Calculated properties

A Zn atom (bonded to 4 O; 2.53 Å from the defect) at interstitial H (charge -1; as a hydroxyl; nearest metals Zn at 2.4 Å, Zn at 2.5 Å, Zn at 2.6 Å, Zn at 2.6 Å and Zn at 2.7 Å) in amorphous In-Zn-O with In:Zn = 1:3 was studied in HSE06 on r2SCAN geometries (remark: such values missed their lab check; a learned potential made the glass; it may ionize in a larger cell; metals trap two of the electrons, and in HSE06 such forms are almost never as stable as charge +1), where its quadrupole coupling C_Q of ⁶⁷Zn equals -16.8 MHz.